Crystal	Symmetry	Case	Theory	Remark	Result
the reaction Mo(NH)F3* → MoNF3* + H* on Mo/N-terminated β-Mo2N(001)	-	-	harmonic transition-state theory on RPBE//rev-vdW-DF2	-	log10 of the forward rate constant in s⁻¹ at 200 °C 3.0; log10 of the forward rate constant in s⁻¹ at 300 °C 4.8; log10 of the forward rate constant in s⁻¹ at 400 °C 6.1; common logarithm of the rate constant of the back reaction in s⁻¹ per site, at 300 °C and unit coverages 3.7
alpha-quartz SiO2	P3221, No. 154	Be at the Si position, M_tot = 0 μ_B at q = 0, M_tot = 1 μ_B at q = -1	DD-r2SCAN	the spin is unsure; a lower electronic state was found; such values missed their lab check	vertical transition energy for radiative electron capture, initial charge state 0 1.42 eV; vertical defect-to-conduction-band transition energy, initial charge -1 10.50 eV; vertical emission energy for radiative hole capture at charge state -1 0.08 eV; Franck-Condon photoionization energy for hole release from charge 0 9.16 eV
NiSi2	Fm-3m, No. 225	Ni-rich by 0.2 at.%	RPBE + transition-state theory with r2SCAN vibrations	the same calculation in r2SCAN missed its lab check on diffusion in compounds; which defect holds an off-stoichiometry is unsure; leaves out a mechanism that could be faster	local Arrhenius slope −kB ∂ln D/∂(1/T) at 300 °C for net-transport, non-tracer D of whole formula units 1.74 eV; log10 of the mass-transport (not tracer) diffusion coefficient of whole formula units in cm²/s at 100 °C -28.6; log10 of the mass-transport (not tracer) diffusion coefficient of whole formula units in cm²/s at 300 °C -20.4; log10 of the mass-transport (not tracer) diffusion coefficient of whole formula units in cm²/s at 400 °C -18.1
Ga2O3 (amorphous)	-	O atom (bonded to 3 Ga; 2.68 Å from the defect) at an O vacancy (charge +2; the missing O was bonded to 3 Ga; nearest metals Ga at 2.4 Å, Ga at 2.5 Å, Ga at 2.6 Å, Ga at 3.5 Å and Ga at 3.5 Å)	r2SCAN meta-GGA	not checked against measurements; a learned potential made the glass; includes a lasting rearrangement of the glass; without the cell's charged background, about 0.2 eV higher per unit of positive charge; with the core hole its sign may differ	initial-state contribution to the O 1s binding energy shift from the average over O atoms in the defect-free film 0.20 eV; initial-state O 1s core-level binding energy shift relative to the same atom in the defect-free structure 0.17 eV
surface reaction CH3C(C)C(CH2)(CH3)O(ads) + O(ads) → CH3C(C)C(CH)(CH3)O(ads) + OH(ads) on Ru(0001)	-	-	optB88-vdW//rev-vdW-DF2	not checked against measurements	energy of reaction with all species adsorbed separately 0.71 eV
H-passivated Ge(100)-2×1 surface made up of H–Ge–Ge–H dimers	-	gain peak (mostly the rock of CH3 bonded to N; the highest in wavenumber of 3 such) in the infrared difference spectrum (after less before, reacting groups only, field normal to the surface, 20 cm-1 line width) of the step Ge-H* + Hf(NMe2)4 → Ge-Hf(NMe2)3* + HNMe2, cell covering 1.3 square nanometres	r2SCAN+rVV10	not checked against measurements; this method's intensities are noisy on Si and Ge, and weak ones by twofold or more; the product may have lower forms	gain in integrated IR intensity per cell, taken as that of one line of matching height 16 km/mol
bare NiSi (010) substrate (Pnma axes, b < a, c)	-	surface Ni atom (bonded to 4 Si, and to N of the adsorbate; level with the adsorbate-free surface's top heavy atom) beside reacted NF3 (split into N (on Ni and Si) and 3 × F (on Si)), surface coverage 0.89 nm⁻²	RPBE ΔSCF on r2SCAN+rVV10 geometries	its lab check passed, but had no case like this; the thin slab distorts; the surface is metastable, as it has a lower form; its calibration, in a metal, may not carry over; other products may be lower	Fermi-referenced Ni 2p3/2 XPS binding energy calibrated to a single measured peak 852.70 eV
gas-phase dissociative electron attachment e⁻ + InCl2(SMe) → InCl2⁻ + SMe	-	-	ωB97M-V//ωB97X-D3(BJ)	not checked against measurements	0 K thermochemical threshold energy -0.51 eV
gas-phase reaction LaH3 + H2O → LaH2(OH) + H2	-	-	PBE0-D3(BJ)	not checked against measurements; the reactants first form a complex; the barrier from the reactants' complex may be much higher	enthalpy of activation, ΔH‡, at T = 298 K for a single step, with separated reactants as the zero of enthalpy -99.1 kJ/mol; single-step activation entropy from isolated reactants at T = 298 K, p = 1 bar -128 J/(mol K)
gaseous TaCl2(NH2)	-	name: amidodichlorotantalum	ωB97M-V//ωB97X-D3(BJ)	not checked against measurements; a ground state's spin is unsure	vertical photodetachment energy of the anion 1.10 eV
rutile TiO2	-	(110) film clamped to the lattice of SnO2, space group Ima2, the ideal rutile cell's axes a ≤ b, single domain at 0 K and fixed strain	DFT-LDA	the same calculation in r2SCAN+rVV10 missed its lab check; the cell is polar, so this may be a frozen ferroelectric's response; undoped rutile TiO2 comes out much too soft	lowest principal static dielectric constant 39.2; intermediate principal component of the diagonalized static dielectric tensor 61.8; maximum principal static relative permittivity 112
an isolated pair of neutral Na and In atoms	-	lowest electronic state found, positive if the In end is positive	scalar-relativistic r2SCAN	-	dipole moment at R = 0.5 Å -0.36 D; dipole moment at R = 0.6 Å 0.36 D; dipole moment at R = 0.7 Å 0.25 D; dipole moment at R = 0.8 Å -0.05 D; dipole moment at R = 0.9 Å 1.26 D; dipole moment at R = 1 Å -3.34 D
amorphous 1:1:4 indium-gallium-zinc oxide	-	O atom (neighbours Ga at 1.86 Å (which has 4 O), Ga at 1.87 Å (4 O), Zn at 1.89 Å (4 O)), quenched structure 3, no defects, broadening of 1 eV, energy axis shifted so the ZnO peak matches experiment	r2SCAN with half a core hole	not checked against measurements; a learned potential made the glass	σ_peak (O K-edge absorption, 1st of 2 peaks) 1.46 Mb; O K-edge absorption cross section at the 2nd of 2 peaks 0.47 Mb
an isolated pair of neutral Ca and Ba atoms	-	lowest electronic state found, relative to the separate atoms	scalar-relativistic PBE0	not checked against measurements	E_int at R = 0.7 Å 632.1 eV; E_int at R = 0.8 Å 407.2 eV; E_int at R = 0.9 Å 275.4 eV; E_int at R = 1 Å 190.0 eV; E_int at R = 1.1 Å 129.9 eV; E_int at R = 1.2 Å 89.84 eV
the aqueous cleavage of the Ga-O bond of Ga(OH)2(H2O)-OGa(OH)2(H2O) (a cluster model of Ga2O3) by acetic acid	-	3 further explicit waters, etchant at 1 mol/L, a path on which the metal first binds the new group	r2SCAN-D4/SMD//B3LYP-D4	this method missed its lab check; the change with temperature is unreliable; the metal has fewer neighbors than in many solids, so may react far more easily than its film; the metal may hold too few waters; ωB97M-V's barriers on metals are below measured ones; forms with a further bridge, which can be much lower, were left out	base-10 logarithm of the per-bond Eyring rate in s⁻¹ at 80 °C and an etchant concentration of 1 mol L⁻¹ 6.6
adsorbate-free Ir(111)	-	surface Ir atom (bonded to H and 9 Ir, and to Si of the adsorbate; 0.2 Å above the adsorbate-free surface's top heavy atom) beside reacted SiHCl3 (split into Cl2Si (on Ir), H (on Ir) and Cl (on Ir)), surface coverage 0.98 nm⁻²	PBEsol ΔSCF on r2SCAN+rVV10 geometries	its lab check passed, but had no case like this; other products may be lower	Fermi-referenced Ir 4f7/2 XPS binding energy calibrated to a single measured peak 60.73 eV; XPS chemical shift of Ir 4f7/2 from the substrate component -0.07 eV